DFT results

Compound	Space group	Case	measured	Method	Remark	Result
CdBeS2	I-42d	missing S atom (v_S)	-	r2SCAN with HSE06 band edges	-	transition level above valence band (+2/0) 1.44 eV; transition level below conduction band (+2/0) 2.08 eV
Pd3Se (112)	Cmcm	top layer Pd, then Se	-	r2SCAN	-	tensile surface stress averaged over directions 1.8 N/m
BaLaAgTe3 (011)	Cmcm	top layer Ag, then Te, from the bulk band edges	-	r2SCAN+rVV10	-	electron affinity 4.11 eV
enargite-type Cu3PSe4	-	As atom occupying a Se lattice site (As_Se), 4b (0.24 0.66 0.62), allowed μi giving the lowest defect E_form	-	r2SCAN with HSE06 band edges	-	formation energy with Fermi level in mid gap 0.76 eV
Li7NbO6	R3	(11-26) surface, ending in 2 O over Li4NbO, from the bulk band edges	-	HSE06	-	ionization potential 6.09 eV
SI2O6	C2/c	-	-	r2SCAN+rVV10	-	layer electron affinity 5.09 eV; layer thickness between outermost nuclei 1.79 Å; layer spacing in the crystal 4.02 Å; shortest contact between layers 2.88 Å
4H-SiC	-	Ga atom occupying a Si lattice site complexed with a Be atom occupying a Si lattice site (Ga_Si–Be_Si)	-	HSE06	another spin is within 0.1 eV	net spin moment (charge 0) 1 μB; net spin moment (charge -1) 0 μB
Ag2InGaTe4	I-4	self-trapped hole	-	r2SCAN+rVV10	no self-trapped carrier was found	trapping energy 0.00 eV
Ni3Si0.75Fe0.25	Pm-3m	random alloy	-	r2SCAN	-	energy of formation -0.34 eV per atom
C12H10N2O4SZn	C2/c	(011) surface, ending in H (out of CH3) over N (out of HNO), CH (out of C2H), C (out of C2H), H, HO (out of HNO), CH2 (out of CH3) and H, from the bulk band edges	-	r2SCAN+rVV10	-	ionization potential 6.56 eV
CaMo0.25V0.75O3	Pnma	random alloy	-	r2SCAN+U	-	volume 11.1 Å³ per atom
Pt3CuAg2 (0001)	P-3m1	top layer Ag, then Pt and Cu	-	r2SCAN	-	work function 4.77 eV
SnO (130)	Pmn21	top layer SnO, then SnO, from the bulk band edges	SnO (P4/nmm): electron affinity 3.8 eV (printed film about 4 nm thick, UPS)	r2SCAN+rVV10	-	electron affinity 3.02 eV
PbFCl-type LaSF (100)	-	top layer LaSF, then LaSF	-	r2SCAN	-	outer atoms move out from slab middle (La) -0.07 Å; outer atoms move out from slab middle (S) -0.04 Å; outer atoms move out from slab middle (F) 0.95 Å
ordered Sn0.75Ge0.25 (101)	P-4m2	top layer half a layer of Sn, then SnGe	-	r2SCAN	-	work function 4.26 eV
Pd1.5Co0.5MnAl	Fm-3m	random alloy	-	r2SCAN	-	volume 13.9 Å³ per atom
Rh6Sn4B	P63/mmc	(0001) surface, ending in half a plane of Sn over 3 Rh	-	r2SCAN	-	outer atoms move out from slab middle (Sn) -0.06 Å
BeGeN2	I-42d	Ge vacancy	-	HSE06	-	transition level above valence band (-3/-4) 3.67 eV; transition level below conduction band (-3/-4) 0.79 eV
ordered Mg0.5Cd0.5Te	P-4m2	-	-	r2SCAN+rVV10	-	energy of formation -0.77 eV per atom
K2LiAlH6	R-3m	K vacancy, site 6c at 0 0 0.29	-	r2SCAN with HSE06 band edges	further charges may be stable	zero phonon line (electron capture at charge 0) 3.08 eV; relaxation energy (electron capture at charge 0) 1.75 eV; mean phonon energy (electron capture at charge 0) 114 meV; lower bound on the Huang Rhys factor (electron capture at charge 0) 15.4; classical barrier to nonradiative capture (electron capture at charge 0) 0.25 eV; emission peak if radiative (electron capture at charge 0) 1.33 eV
3R-InSe	-	Br atom occupying a Se lattice site (Br_Se), 3a site (0, 0, 0.28), most favorable growth conditions for the defect	-	r2SCAN+rVV10 with HSE06 band edges	-	formation energy with Fermi level in mid gap 0.60 eV
m-ZrO2	-	B atom occupying a Zr lattice site (B_Zr), optimal growth conditions for forming the defect	-	r2SCAN with HSE06 band edges	-	formation energy with Fermi level at valence band top (charge +2) 1.56 eV; formation energy with Fermi level at valence band top (charge 0) 3.04 eV; formation energy with Fermi level at valence band top (charge -1) 4.08 eV
double perovskite La2ZnTiO6	-	missing Zn atom (v_Zn)	-	r2SCAN with HSE06 band edges	further charges may be stable	transition level above valence band (+4/+2) 0.18 eV; transition level below conduction band (+4/+2) 4.51 eV; transition level above valence band (+2/-2) 0.76 eV; transition level below conduction band (+2/-2) 3.93 eV
NaLi3SiO4	I41/a	N atom occupying an O lattice site (N_O), frac. coords [0.05, 0.42, 0.7], Wyckoff symbol 16f	-	r2SCAN with HSE06 band edges	-	emission width at 300 K (electron capture at charge 0) 0.80 eV